Simulation summary

HSE06 on r²SCAN+rVV10 geometries gives tetragonal P42/nmc ZrO2 with Sc substituting 3.12% of the cation sites and H substituting 1.56% of the anion sites (stress-free, one quasi-random Zr31ScO63H cell) (remark: not checked against measurements) a calculated band gap Eg (counting any defect levels) of 5.39 eV. LAK on r²SCAN geometries gives a Ga atom (bonded to 4 O; 3.96 Å from the defect) at interstitial H (charge -1; as a hydroxyl; nearest metals Ga at 2.4 Å, Ga at 2.6 Å, Zn at 2.6 Å, Ga at 2.7 Å and Zn at 2.9 Å) in amorphous Ga-Zn oxide (Ga:Zn = 5:1) (remark: such values missed their lab check; a learned potential made the glass; metals trap two of the electrons; includes a lasting rearrangement of the glass) a ⁷¹Ga C_Q of 10.6 MHz. optB88-vdW//rev-vdW-DF2 gives SiH3SiHSiH3(ads) on (Ni,Si)-terminated NiSi(111) with PF3(ads) already present at 2.6 nm⁻² (1.16 nm² cell) (remark: the same calculation in rev-vdW-DF2 missed its lab check on clean surfaces) a formation energy relative to SiH4(g) and H2(g) of -0.92 eV and a change in adsorption energy relative to the clean surface (positive = weaker binding) of 0.28 eV. DD-r²SCAN gives a nearest-neighbor Sc_{Al}–Ti_{Al} pair in w-aluminum nitride (in its lowest form at each charge) (remark: not checked against measurements) a defect relaxation volume for q = 0 of 11.6 Å3, a slope of the defect formation energy versus biaxial strain in the (001) plane (tensile positive) for charge state 0 of -358 meV/%, a strain derivative of the defect formation energy for uniaxial stress along [100] (tensile strain positive), charge state 0, minimum over defect orientations of -141 meV/% and a dE_f/dε for uniaxial stress ∥ [100] (ε > 0 in tension, q = 0, max. over orientations) of -120 meV/%. rev-vdW-DF2 predicts that CH3CCHC(CH3)O adsorbed on Al/Ru-terminated RuAl(110) has a shortest C–Ru bond length between adsorbate and surface of 2.06 Å, a shortest O–Al bond length between adsorbate and surface of 1.85 Å, a shortest O–Ru bond length between adsorbate and surface of 2.33 Å, a max. C-C bond length (adsorbate) of 1.54 Å and an internal C-O bond length of the adsorbate of 1.37 Å. HISS gives interstitial H near the interface of nitrided SiO2 on Si0.75Ge0.25(110) strained to Si (0.5 Å into the amorphous SiO2 from interface 1, bonded to 1 N at charge +1, bonded to 1 Si at charge -1, Fermi level at the VBM of Si0.75Ge0.25, against H2 molecules) (remark: one site in one model; the H stays a proton, with its electrons on the stack's own atoms; not checked against measurements) a formation energy of the 0 charge state of 1.27 eV. ωB97M-V/SMD//B3LYP-D4 predicts that the aqueous cleavage of the Si-H bond of Si(GeH3)3-H (a cluster model of SiGe) by HF2⁻ with NH4⁺ (3 further explicit waters, etchant at 1 mol/L, its parts already together, associative path) (remark: this method missed its lab check; no saddle was found, so a constrained structure stands in for it) has a Gibbs free energy of the first transition state (Si-F bond formation and H transfer) relative to the separated reactants at 25 °C of 73.8 kJ/mol. DFT-HSE06 predicts that a nearest-neighbor Ga_{Al}–V_{O} pair in alpha-alumina (space group R-3c) (charge -1, spin 1/2, about C1 symmetry, nucleus: O with 4 Al at 1.85 to 2.02 Å, 2.96 Å from the atom with the most spin) has a smallest-magnitude principal value of the ¹⁷O hyperfine tensor of -37.2 MHz, a ¹⁷O HFC principal value Aii (second largest in magnitude) of -37.3 MHz, a largest-magnitude principal value of the ¹⁷O hyperfine tensor of -54.6 MHz and a core spin-polarisation contribution to A_iso(¹⁷O) of 3.99 MHz. DFT-PBEsol predicts that polar orthorhombic (Pca21) Hf0.5Zr0.5O2 with Sn on 6.25% of the cation sites ((111) film at -2% biaxial strain, one quasi-random Hf15Zr15Sn2O64 cell, single domain, axis 1 the long one and 3 along the polarization as counted from fluorite) (remark: not checked against measurements) has an elastic modulus C44 of 89 GPa, an elastic modulus C55 of 94 GPa and an elastic modulus C66 of 134 GPa. r²SCAN on r²SCAN+rVV10 geometries gives a free-standing (100) nanosheet of β-Ga2O3 (C2/m) containing 6 layers of cations (indexed on a 12.2 × 3.0 × 5.8 Å cell, 2×1 cell, bare, doped with 1 In for Ga per 35 Å² cell, dopants in the outermost cation layer) (remark: the same calculation in r2SCAN+rVV10 missed its lab check) an E_seg of In from mid-film, negative = favorable of -0.395 eV per In. DFT (LDA) predicts that perovskite SrZrO3 with 2 Bi for Sr and 1 Sr vacancy in 8 formula units (lowest arrangement found, stress-free, space group Pm, pseudocubic axes a ≤ b ≤ c) (remark: the same calculation in r2SCAN+rVV10 missed its lab check; the cell is polar, so this may be a frozen ferroelectric's response) has an a-axis soft-mode frequency of 98 1/cm, an ω_soft (E ∥ b) of 69 1/cm, a soft-mode wavenumber along c of 59 1/cm, a soft-mode dielectric strength normalised to the sum over all polar phonons (E ∥ a) of 0.15, a relative weight of the soft mode in the phonon part of the permittivity (E ∥ b) of 0.12 and a relative weight of the soft mode in the phonon part of the permittivity (E ∥ c) of 0.15. r²SCAN+rVV10 gives a Si atom (bonded to 3 O and C, and to O of the surface) of intact adsorbed Si(nPr)(OMe)3 on hydroxylated m-ZrO2(-111) at a bridging OH coverage of 4.5 nm⁻² (coverage 0.75 per nm²) (remark: a bond of the surface opens) a min. Si-O bond distance of 1.71 Å, a Si-O bond length (max) of 1.83 Å, a Si-C bond distance of 1.90 Å, a r(Si_ads–O_surf) of 1.73 Å and a vertical offset Δz from the highest non-H atom of the pre-adsorption surface of 0.9 Å.